Crystal & Symmetry & Functional & Remark & Result \\
\hline
orthorhombic magnesium mercury sulfide (MgHg2S3) & Imm2 & HSE06 + SOC & - & intrinsic thermopower at 900 K with a scattering rate proportional to the density of states -844 uV/K \\
tetragonal FrLiPo & P4/nmm & r2SCAN+rVV10 & - & 1D u_rms(Fr) at 0 K 0.045 angstrom; 1D u_rms(Li) at 0 K 0.102 angstrom; 1D u_rms(Po) at 0 K 0.041 angstrom \\
orthorhombic titanium ruthenium oxide (TiRu3O8) & Immm & DFT (r2SCAN) & - & average linear TEC at T = 100 K 1.3 ppm/°C; average linear TEC at T = 200 K 3.4 ppm/°C; average linear TEC at T = 300 K 4.8 ppm/°C; average linear TEC at T = 400 K 5.5 ppm/°C; average linear TEC at T = 500 K 6.0 ppm/°C; average linear TEC at T = 700 K 6.4 ppm/°C \\
monoclinic BaHf(PO4)2 & C2/m & DFT (r2SCAN) & has imaginary modes & largest imaginary phonon frequency -34 cm^-1; highest phonon frequency ω_max 1197 cm^-1 \\